Computed values

Within r2SCAN+rVV10, the reaction C(CH3)3* → H* + CH2C(CH3)2(g) (β-hydride elimination; the group's β H atom goes to a surface As atom that is two bonds from its site) at the two atoms of one dimer (As-C(CH3)3 and bare As) on otherwise clean AlAs(001)-c(4×4)β (the dimer is the middle one of its block, 1.28 nm² cell) is found to have a ΔZPE of reaction (to separated products) of -0.17 eV.